compound  system  theory  mean distance to the nearest neighbour [Å]  shortest distance from Mn to its first shell of neighbours [Å]  longest distance from Mn to its first shell of neighbours [Å]
CsCl-type MnRh  +2.4% (110) biaxial strain, out-of-plane dimension fixed  DFT-r2SCAN  2.638  2.638  2.680